Calculated properties

## gas-phase reaction Zn(triaz)2 → Zn(triaz) + triaz, triaz: 1,3-diisopropyltriazenido
PBE0-D3(BJ) results
Zn-L bond length in the reactant (L = leaving ligand, bound through N): 2.030 Å
Wiberg-Mayer bond order to the leaving group (total): 0.53
q_Bader(leaving ligand) in the reactant: -0.59 e
electronic dissociation energy to unrelaxed fragments: 389 kJ/mol

## alpha-quartz SiO2 in P3221, interstitial Ir, net spin 0 μB at charge -1 and 1 μB at charge -2, in a metastable form at charge -1
HSE06 results
(1−/2−) CTL above the VBM: 6.12 eV
(1−/2−) CTL below the CBM: 1.70 eV

## interstitial H in amorphous InGaZnO4 (cooled at 3 K/ps), 168-atom sample no. 8
HISS results
remark: a learned potential made the glass; not checked against measurements
position of the (+1/-1) defect level below the bottom of the conduction band (energetically most favourable site for each charge, hydride centres only at -1): -0.43 eV
trap depth below EC of the (+1/-1) level, with the energetically preferred site taken for each charge: -0.43 eV

## NiSi in Pnma, Pd on Ni's site
LAK + defect scattering theory results
remark: not checked against measurements
orientationally averaged specific residual resistivity (dilute limit): 1.03 μΩ cm per at.%

## the reaction COOH* → CO2* + H* on Mo(110)
harmonic transition-state theory on RPBE//rev-vdW-DF2 results
log10 of the forward rate constant in s⁻¹ at 200 °C: 5.8
log10 of the forward rate constant in s⁻¹ at 300 °C: 7.0
log10 of the forward rate constant in s⁻¹ at 400 °C: 7.9
log10 of the reverse reaction rate per site in s⁻¹ at unit coverages and 300 °C: 0.6

## alpha-Al2O3 in R-3c, no. 167, aluminum vacancy next to a silicon dopant on an aluminum site, charge -1, spin 1/2, about C1 symmetry, nucleus: Al with 6 O at 1.91 to 1.93 Å, part of the defect, 3.75 Å from the atom with the most spin
HSE06 results
e²qQ/h of ²⁷Al: 3.67 MHz
η: 0.12
net spin within the atom's Voronoi cell: 0.000 electrons

## clean Si(001)-(2×1) surface, band of the antisymmetric stretch of H bonded to two Si (one mode per cell) at the reacting site after the step Si2H6(g) → Si2H5* + H* (at the two atoms of one dimer (bare Si and bare Si)), 2.4 nm² surface cell
r²SCAN+rVV10 results
remark: the product may have lower forms
ν̃_harm: 1786 cm⁻¹
vibrational wavenumber in the harmonic approximation with hydrogen exchanged for deuterium: 1278 cm⁻¹

## hydroxylated monoclinic HfO2(-111), with 2.3 terminal OH and 2.3 bridging OH per nm², Hf atom (in C9H21HfO3; bonded to 3 O, and to 2 O of the surface) of the adsorbed product of the step O-H* + Hf(OiPr)4 → O-Hf(OiPr)3* + iPrOH, coverage 0.76 per nm²
PBEsol ΔSCF on r²SCAN+rVV10 geometries results
remark: its lab check passed, but had no case like this; its calibration, in a metal, may not carry over; the product may have lower forms; less sure for a transition metal in a compound
EB(Hf 4f7/2) (adsorbate-free surface E_vac = 0, calibrated to one experimental line): 20.91 eV